Within HSE06 hybrid DFT, an Al–Mo defect pair (Al(In)–Mo(In)) in bixbyite In2O3 (global-minimum configuration found for each charge state) (remark: the supercell may bias an open shell's anisotropy; a charge isn't stable at this strain; not checked against measurements) is found to have a transition level above the valence band top at +2% biaxial strain in the (001) plane in the most favourable orientation (+2/+1) of 2.538 eV.